## In$_{2}$Al$_{2}$N$_{3}$As (Cmm2, no. 35), at 4.5 GPa
HSE12 results
calculated E$_{g}$^dir: 0.261 eV